DFT results

With r²SCAN+SOC, we obtain for Ag substituting for Au (3-fold site) in Y3Au4Si4 [Immm] (12.5% Ag) an electronic DOS in a window of about ±0.4 eV centered on the Fermi energy of 0.344 states/eV per atom. Calculations on a Nb atom occupying a Zr lattice site (NbZr) in ZrPdAs [P31m] (1/9 substitution) with rev-vdW-DF2 yield an electronic DOS in a window of about ±0.4 eV centered on the Fermi energy of 0.601 states/eV per atom. Calculations on an In atom occupying a Zn lattice site (InZn) in AuCu2Zn [Pmm2] (1/8 substitution) with r²SCAN+SOC yield an electronic DOS in a window of about ±0.4 eV centered on the Fermi energy of 0.283 states/eV per atom. Calculations on an Ag atom occupying a Co lattice site (AgCo) in FeCo2Ga [Fm-3m] (1/16 substitution) with DFT (PBEsol) yield an electronic DOS in a window of about ±0.4 eV centered on the Fermi energy of 0.571 states/eV per atom, a spin polarisation in the vicinity of the Fermi level of -27.70 %, a total spin magnetic moment of the cell of 39.72 μB and a largest local magnetic moment (spin contribution) of 2.780 μB. With r2SCAN meta-GGA, we obtain for La6Ir2CoAu [R3] an electronic DOS in a window of about ±0.4 eV centered on the Fermi energy of 0.778 states/eV per atom. With r2SCAN meta-GGA, we obtain for Rh3Co2Al5 [P2/m] an electronic DOS in a window of about ±0.4 eV centered on the Fermi energy of 0.363 states/eV per atom. With DFT (PBEsol), we obtain for Ta3Ru4Al [P4/mmm] an electronic DOS in a window of about ±0.4 eV centered on the Fermi energy of 0.603 states/eV per atom. With r²SCAN+SOC, we obtain for a Zr atom occupying a Ta lattice site (ZrTa) (next to 3 Mo and 11 Ta) in Ta6Mo [R-3m] (1/24 substitution) an electronic DOS in a window of about ±0.4 eV centered on the Fermi energy of 1.161 states/eV per atom. Calculations on ordered Hf0.5Zr0.5Ga3 [P4/mmm] with BLYP yield an electronic DOS in a window of about ±0.4 eV centered on the Fermi energy of 0.404 states/eV per atom. Calculations on a neutral Ca monovacancy (VCa) in Ca2YAu3 [Cmmm] (cell size N_atoms = 24) with HSE12s yield an electronic DOS in a window of about ±0.4 eV centered on the Fermi energy of 0.583 states/eV per atom. Calculations on a neutral Ge monovacancy (VGe) in Fe5Ge [P-3m1] (cell size N_atoms = 36) with SOGGA yield an electronic DOS in a window of about ±0.4 eV centered on the Fermi energy of 0.831 states/eV per atom, a spin polarisation in the vicinity of the Fermi level of -20.93 %, a total spin magnetic moment of the cell of 69.71 μB and a largest local magnetic moment (spin contribution) of 2.625 μB. With HSE06 hybrid DFT, we obtain for NpB12 [Fm-3m] an electronic DOS in a window of about ±0.4 eV centered on the Fermi energy of 0.096 states/eV per atom, a spin polarisation in the vicinity of the Fermi level of -9.23 % and a largest local magnetic moment (spin contribution) of 2.953 μB. With DFT (PBEsol), we obtain for a Ni atom occupying a Sn lattice site (NiSn) in ζ′-Au5Sn (1/4 substitution) an electronic DOS in a window of about ±0.4 eV centered on the Fermi energy of 0.416 states/eV per atom. With r2SCAN meta-GGA, we obtain for a neutral Bi-on-Pd antisite in PtPd3Bi8 [R-3] (24-atom cell) an electronic DOS in a window of about ±0.4 eV centered on the Fermi energy of 0.453 states/eV per atom. With DFT-LDA, we obtain for a neutral Sn antisite on the In site (SnIn) (site 1 of 4) in In9Sn2Bi [P4/mmm] (cell size N_atoms = 24) an electronic DOS in a window of about ±0.4 eV centered on the Fermi energy of 0.504 states/eV per atom. Calculations on a Sc atom occupying a Ca lattice site (ScCa) in hR6-calcium disilicide (1/8 substitution) with LAK yield an electronic DOS in a window of about ±0.4 eV centered on the Fermi energy of 0.226 states/eV per atom. Calculations on Zn substituting for Fe in FeAl3Si2 [Pbcn] (1 in 4) with WC yield an electronic DOS in a window of about ±0.4 eV centered on the Fermi energy of 0.297 states/eV per atom. With r2SCAN meta-GGA, we obtain for a neutral Ni-on-Ti antisite in Ti2Ni3Cu [P-3m1] (36-atom cell) (remark: doubtful: a reported test of magnetic order or of stability may not show what is said of it) an electronic DOS in a window of about ±0.4 eV centered on the Fermi energy of 0.757 states/eV per atom. Calculations on Pt substituting for Ag in Au5Ag [P-6m2] (1 in 4) with DFT (PBEsol) (remark: doubtful) yield an electronic DOS in a window of about ±0.4 eV centered on the Fermi energy of 0.345 states/eV per atom. With HSE06 hybrid DFT, we obtain for an In atom occupying a Si lattice site (InSi) (5-fold site) in Ca2Pt4GaSi3 [C222] (1/9 substitution) an electronic DOS in a window of about ±0.4 eV centered on the Fermi energy of 0.339 states/eV per atom. With DFT (PBEsol), we obtain for Y2Pt2In3 [C2/m] an electronic DOS in a window of about ±0.4 eV centered on the Fermi energy of 0.602 states/eV per atom. Calculations on a Fe atom occupying a Cr lattice site (Fe_Cr) in VCr4Al [F-43m] (1/16 substitution) with HSE06 hybrid DFT yield an electronic DOS in a window of about ±0.4 eV centered on the Fermi energy of 0.364 states/eV per atom. Calculations on NaCu4Se2S2 [P3m1] with SCAN yield an electronic DOS in a window of about ±0.4 eV centered on the Fermi energy of 0.276 states/eV per atom. With r2SCAN meta-GGA, we obtain for a neutral Ca-on-Ba antisite in Ba2CaAu3Sn4 [P-4m2] (30-atom cell) an electronic DOS in a window of about ±0.4 eV centered on the Fermi energy of 0.467 states/eV per atom. Calculations on a neutral Cu vacancy (10-fold site) in Ba2Cu3BiO6 [P4/mmm] (48-atom cell) with TM yield an electronic DOS in a window of about ±0.4 eV centered on the Fermi energy of 0.512 states/eV per atom. With DFT (PBEsol), we obtain for Hf4Zr2CO2 [C2/m] an electronic DOS in a window of about ±0.4 eV centered on the Fermi energy of 0.747 states/eV per atom, a GH of 78.79 GPa, an aggregate Young's modulus Y (VRH) of 206.0 GPa, a highest Gamma-point phonon wavenumber of the calculated cell of 586.6 cm^-1, an energy relative to the composition-weighted average of Zr6CO2 and Hf6CO2 in their P-31m forms of -1.476 meV per atom and a ν_VRH of 0.307. With HSE06 hybrid DFT, we obtain for a neutral C interstitial defect (C_i) in V6PtAl [Pm-3] (cell size N_atoms = 32) an electronic DOS in a window of about ±0.4 eV centered on the Fermi energy of 0.680 states/eV per atom. With HSE06 hybrid DFT, we obtain for a Sn atom occupying a Si lattice site (SnSi) (site 3 of 3) in 5H-CaAlSi (1/20 substitution) an electronic DOS in a window of about ±0.4 eV centered on the Fermi energy of 0.256 states/eV per atom. With HSE06 hybrid DFT, we obtain for a Sn atom occupying a Si lattice site (SnSi) (5-fold site) in SrPdSi3 [I4mm] (1/27 substitution) an electronic DOS in a window of about ±0.4 eV centered on the Fermi energy of 0.284 states/eV per atom. With r²SCAN+D3(BJ)-ATM, we obtain for Mo2V2S7Se [P1] an electronic DOS in a window of about ±0.4 eV centered on the Fermi energy of 0.514 states/eV per atom. Calculations on an In atom occupying an Al lattice site (InAl) in Ag5Al2 [P-1] (1/8 substitution) with r2SCAN meta-GGA yield an electronic DOS in a window of about ±0.4 eV centered on the Fermi energy of 0.264 states/eV per atom. Calculations on Ti5V7 [P-3m1] with r²SCAN+SOC yield an electronic DOS in a window of about ±0.4 eV centered on the Fermi energy of 1.923 states/eV per atom.